Calculated properties

vanadium palladium silver sulfide (V2PdAgS4) [P-3m1, No. 164] by PBEsol -> lowest optical phonon at the zone centre (negative if imaginary) 41.29 cm⁻¹
cesium tin fluoride (Cs2SnF6) [P-3m1, No. 164] by r2SCANh -> calculated band gap 7.54 eV
Ca3Pd2Ag intermetallic [P4/mmm, No. 123], neutral Ag monovacancy (V(Ag)), 24 atoms per supercell by r2SCAN -> mean outward shift of the defect site's first shell of neighbours -0.003 Å, largest shift of a host atom 0.028 Å
rubidium actinium lanthanum sulfide (Rb2AcLaS4) [P2/m, No. 10], As replacing S (As(S)) (next to 2 Ac, 1 La and 3 Rb), 1 out of 16 by CAM-B3LYP (remark: doubtful) -> calculated widest gap near the Fermi level 4.043 eV
Bi2In3SbTe9 [Cm], sheet, 1 layer by r2SCAN+D3(BJ) -> cleavage energy 0.31 J/m²
lead oxide (PbO2) [Pnma, No. 62] by HSE12s (remark: doubtful: the average over energy may be far from the value at the Fermi level itself, and can even change the other way) -> density of states within about 0.4 eV of the Fermi level 0.087 states/eV per atom
Zr8Bi [I4/mmm], (001) surface, 6.3 Å film by r2SCAN+SOC (remark: doubtful: it includes the strain energy of another functional's geometry) -> surface energy 1.49 J/m²
Ag2 Al2 O3 S1 [C2, No. 5] by r2SCAN -> volume 14.5 Å³ per atom
SrMg2YAu4 intermetallic [R-3m, No. 166], neutral Mg monovacancy (V(Mg)), 32 atoms per supercell by r2SCAN (remark: doubtful: a reported test of magnetic order or of stability may not show what is said of it) -> largest shift of a host atom 0.959 Å
Sc4ZrCu intermetallic [P4/mmm, No. 123] by r2SCAN -> density of states within about 0.4 eV of the Fermi level 1.228 states/eV per atom
zirconium platinum silicide (ZrPt2Si2) [Fmmm, No. 69] by MACE-MPA-0 (machine-learned potential) (remark: doubtful) -> volume 15.9 Å³ per atom
ZrNi2Al5 intermetallic [I4/mmm, No. 139], (100) slab, 10.0 Å thick film by r2SCAN -> calculated band gap 0.00 eV
CaSc2Zn9 intermetallic [C2/m, No. 12], neutral Zn monovacancy (V(Zn)) (site 1 of 4), 36 atoms per supercell by r2SCAN+D3(BJ)-ATM -> density of states within about 0.4 eV of the Fermi level 0.553 states/eV per atom
As1 Sc1 Se1 [Pnma, No. 62], (001) slab, 4.5 Å thick film by HSE06 -> calculated smallest direct gap 1.309 eV
Al3 As3 Ga1 Sb1 [Cm, No. 8] by r2SCAN -> calculated band gap 0.82 eV
RuRh4Al5 intermetallic [P4/mmm, No. 123] by PET-MAD-S 1.6 (machine-learned potential) -> formation energy -1.10 eV per atom